Mg/Hf co-doped rocksalt AlN with 12.5% Mg and 12.5% Hf on the cation sites, fully relaxed Al36Mg6Hf6N48 supercell, one special quasi-random structure
functional: r2SCAN+rVV10
remark: this method missed its lab check
energy relative to the wurtzite phase: 140.0 meV per formula unit

rock salt ZnO with Co on 8.33% of the cation sites, stress-free, one quasi-random Zn44Co4O48 cell
functional: HSE06 on r2SCAN+rVV10 geometries
remark: the same calculation in r2SCAN+rVV10 missed its lab check; a structure has almost no gap, so the k-mesh may be too coarse
energy relative to the wurtzite phase: 247.4 meV per formula unit

(Sr, Hf) co-doped layered hexagonal AlN with 8.33% Sr and 8.33% Hf on the cation sites, layers held flat, fully relaxed Al40Sr4Hf4N48 supercell, one special quasi-random structure
functional: DFT (PBEsol)
remark: not checked against measurements
energy relative to the wurtzite phase: 216.8 meV per formula unit

B3-type GaN with Cr at 4.17% cation-site occupancy, fully relaxed Ga46Cr2N48 supercell, one special quasi-random structure
functional: DFT-LDA
remark: not checked against measurements
energy relative to the wurtzite phase: 7.6 meV per formula unit

Zn/Zr co-doped zinc-blende Al0.75Sc0.25N (2.08% Zn and 2.08% Zr, as fractions of cation sites), fully relaxed Al34Sc12ZrZnN48 supercell, one special quasi-random structure
functional: HSE06 on r2SCAN+rVV10 geometries
remark: not checked against measurements
energy relative to the wurtzite phase: 110.9 meV per formula unit

Li/Hf co-doped zinc-blende GaN (2.08% Li and 4.17% Hf, as fractions of cation sites), fully relaxed Ga45Hf2LiN48 supercell, one special quasi-random structure
functional: DFT-LDA
remark: not checked against measurements
energy relative to the wurtzite phase: 20.9 meV per formula unit

B3-type ZnS with Mg at 4.17% cation-site occupancy, fully relaxed Zn46Mg2S48 supercell, one special quasi-random structure
functional: r2SCAN+rVV10
remark: not checked against measurements
energy relative to the wurtzite phase: -5.0 meV per formula unit

rock salt Zn0.67Mg0.33O with Ge on 4.17% of the cation sites and compensating vacancies on 4.17% of the cation sites, stress-free, one quasi-random Zn28Mg16Ge2O48 cell
functional: DFT (PBEsol)
remark: the same calculation in r2SCAN+rVV10 missed its lab check
energy relative to the wurtzite phase: 8.3 meV per formula unit

ZnO constrained to the flat-layered hexagonal structure and containing 8.33% Li on a cation basis plus compensating V_O on 4.17% of the O sublattice, fully relaxed Zn44Li4O46 supercell, one special quasi-random structure
functional: DFT-LDA
remark: not checked against measurements
energy relative to the wurtzite phase: 90.9 meV per formula unit

(Ca, Sn) co-doped layered hexagonal AlN with 8.33% Ca and 8.33% Sn on the cation sites, layers held flat, fully relaxed Al40Ca4Sn4N48 supercell, one special quasi-random structure
functional: HSE06 on r2SCAN+rVV10 geometries
remark: not checked against measurements
energy relative to the wurtzite phase: 241.3 meV per formula unit

(Zn, Sn) co-doped layered hexagonal GaN with 12.5% Zn and 12.5% Sn on the cation sites, layers held flat, fully relaxed Ga36Zn6Sn6N48 supercell, one special quasi-random structure
functional: DFT-LDA
remark: not checked against measurements
energy relative to the wurtzite phase: 398.9 meV per formula unit

(Li, Ta) co-doped layered hexagonal GaN with 12.5% Li and 12.5% Ta on the cation sites, layers held flat, fully relaxed Ga36Li6Ta6N48 supercell, one special quasi-random structure
functional: HSE06 on r2SCAN+rVV10 geometries
remark: not checked against measurements
energy relative to the wurtzite phase: 199.8 meV per formula unit

(Be, Si) co-doped layered hexagonal AlN with 4.17% Be and 4.17% Si on the cation sites, layers held flat, fully relaxed Al44Be2Si2N48 supercell, one special quasi-random structure
functional: DFT (PBEsol)
remark: not checked against measurements
energy relative to the wurtzite phase: 205.2 meV per formula unit

(Zn, Sn) co-doped layered hexagonal AlN with 8.33% Zn and 8.33% Sn on the cation sites, layers held flat, fully relaxed Al40Zn4Sn4N48 supercell, one special quasi-random structure
functional: DFT (PBEsol)
remark: not checked against measurements
energy relative to the wurtzite phase: 230.2 meV per formula unit

Be/Sn co-doped zinc-blende AlN (25% Be and 25% Sn, as fractions of cation sites), fully relaxed Al24Be12Sn12N48 supercell, one special quasi-random structure
functional: DFT (PBEsol)
remark: not checked against measurements
energy relative to the wurtzite phase: 25.2 meV per formula unit

zinc blende Al0.75Sc0.25N with C on 4.17% of the anion sites and O on 4.17% of the anion sites, fully relaxed Al36Sc12C2N44O2 supercell, one special quasi-random structure
functional: DFT-LDA
remark: not checked against measurements
energy relative to the wurtzite phase: 112.8 meV per formula unit

Ga/Gd co-doped zinc-blende AlN (12.5% Ga and 12.5% Gd, as fractions of cation sites), fully relaxed Al36Ga6Gd6N48 supercell, one special quasi-random structure
functional: r2SCAN+rVV10
remark: not checked against measurements
energy relative to the wurtzite phase: 41.1 meV per formula unit

B3-type ZnO with Mn at 16.7% cation-site occupancy, fully relaxed Zn40Mn8O48 supercell, one special quasi-random structure
functional: r2SCAN+rVV10
remark: not checked against measurements; a structure has almost no gap, so the k-mesh may be too coarse; an electronic state is unsure
energy relative to the wurtzite phase: 16.4 meV per formula unit

rock salt AlN with Ga on 8.33% of the cation sites and Gd on 8.33% of the cation sites, stress-free, one quasi-random Al40Ga4Gd4N48 cell
functional: DFT-LDA
remark: the same calculation in r2SCAN+rVV10 missed its lab check
energy relative to the wurtzite phase: 317.1 meV per formula unit

rocksalt-structured Zn0.67Mg0.33O with substitutional Ga (4.17% of cation sites) and charge-compensating cation vacancies (2.08% of cation sites), fully relaxed Zn29Mg16Ga2O48 supercell, one special quasi-random structure
functional: DFT (PBEsol)
remark: the same calculation in r2SCAN+rVV10 missed its lab check
energy relative to the wurtzite phase: 44.2 meV per formula unit

Li/Al co-doped zinc-blende ZnO (8.33% Li and 8.33% Al, as fractions of cation sites), fully relaxed Zn40Li4Al4O48 supercell, one special quasi-random structure
functional: DFT-LDA
remark: not checked against measurements
energy relative to the wurtzite phase: -6.1 meV per formula unit

(Mg, Ge) co-doped layered hexagonal GaN with 4.17% Mg and 4.17% Ge on the cation sites, layers held flat, fully relaxed Ga44Mg2Ge2N48 supercell, one special quasi-random structure
functional: HSE06 on r2SCAN+rVV10 geometries
remark: not checked against measurements
energy relative to the wurtzite phase: 470.7 meV per formula unit

rock salt AlN with Zn on 4.17% of the cation sites and Ge on 4.17% of the cation sites, stress-free, one quasi-random Al44Zn2Ge2N48 cell
functional: HSE06 on r2SCAN+rVV10 geometries
remark: the same calculation in r2SCAN+rVV10 missed its lab check
energy relative to the wurtzite phase: 361.2 meV per formula unit

ZnO, layered hexagonal, buckling suppressed by constraint, Sn dopant on 4.17% and compensating V_cation on 4.17% of cation sites, fully relaxed Zn44Sn2O48 supercell, one special quasi-random structure
functional: DFT (PBEsol)
remark: not checked against measurements
energy relative to the wurtzite phase: 73.1 meV per formula unit